Calculated properties

GGA-PBEsol predicts that La2Ag4Al3Si (lanthanum silver aluminum silicide) (P-4m2, No. 115) (remark: doubtful) has an electronic DOS in a window of about ±0.2 eV centered on the Fermi energy of 0.606 states/eV per atom.

HSE06 gives Pb3SeTe2 (Cmmm, No. 65) (at a pressure of 8 GPa) an electronic DOS in a window of about ±0.2 eV centered on the Fermi energy of 0.332 states/eV per atom.

PBEsol+DMFT predicts that the Ti-Mo-Rh compound Ti5MoRh4 (P4/mmm, No. 123) has a maximum long-time d-shell magnetic moment in the paramagnetic phase of 0.183 μB, a largest instantaneous d-shell magnetic moment of 1.737 μB and a quasiparticle mass renormalization of 1.175.

GGA-PBEsol gives AgInSe2 (silver indium selenide) (R-3m, No. 166) an electronic DOS in a window of about ±0.2 eV centered on the Fermi energy of 0.371 states/eV per atom and a mean Fermi velocity ⟨vF⟩ of 4.723 10⁵ m/s.